{"compound": "TiN(100) (clean surface)", "system": "reaction [C4H9S]* + CCTBA → [C4H9S]Co2(CO)5(C6H10)* + CO (CCTBA = dicobalt hexacarbonyl tert-butylacetylene) at a full inhibitor layer of butanethiol (bound by BuSH → C4H9S* + ½ H2; 5.6 per nm²), less one molecule per cell,, 1.78 nm² cell, gas at 10 Pa", "method": "transition-state theory on optB88-vdW//r2SCAN+rVV10", "remark": "not checked against measurements; a structure isn't fully relaxed; from a constrained structure, not a true saddle; the reference layer relaxed to a lower form; with estimated vibrations", "log10 of the reaction probability per collision (250 °C)": -42.7}
{"compound": "amorphous HfO2 with 6.7 OH per nm²", "system": "reaction [C6H5O3P]H* + Hf(NMe2)4 → [C6H5O3P]Hf(NMe2)3* + HNMe2 (Hf(NMe2)4 = tetrakis(dimethylamido)hafnium) at a full inhibitor layer of phenylphosphonic acid (bound by PhPO3H2 + OH* → PC6H5O3* + H* + H2O; 3.3 per nm²), less one molecule per cell,, 1.19 nm² cell, gas at 10 Pa", "method": "transition-state theory on optB88-vdW//r2SCAN+rVV10", "remark": "not checked against measurements; an upper limit; one patch of a glass that a learned potential made; the reference layer relaxed to a lower form; with estimated vibrations", "log10 of the reaction probability per collision (250 °C)": 0.0}
{"compound": "amorphous SiO2 with 4.1 OH per nm²", "system": "reaction [C4H12NSi]* + Mo(PhEt)2 → [C4H12NSi]Mo(PhEt)* + PhEt (Mo(PhEt)2 = bis(ethylbenzene)molybdenum) at a full inhibitor layer of bis(dimethylamino)dimethylsilane (bound by SiMe2(NMe2)2 + H* → SiC4H12N* + C2H7N; 2.1 per nm²), 1.45 nm² cell, gas at 10 Pa", "method": "transition-state theory on r2SCAN+rVV10", "remark": "not checked against measurements; from a constrained structure, not a true saddle; one patch of a glass that a learned potential made; the slab has a lower form; with estimated vibrations", "log10 of the reaction probability per collision (250 °C)": -18.6}
{"compound": "clean W(110)", "system": "reaction C8H18O3P* + H2 → OctPO3H2 + H* at a full inhibitor layer of octylphosphonic acid (bound by OctPO3H2 → PC8H18O3* + ½ H2; 5.4 per nm²), 1.48 nm² cell, gas at 10 Pa", "method": "transition-state theory on r2SCAN+rVV10", "remark": "this method missed its lab check on layers' densities and losses", "log10 of the reaction probability per collision (250 °C)": -20.0}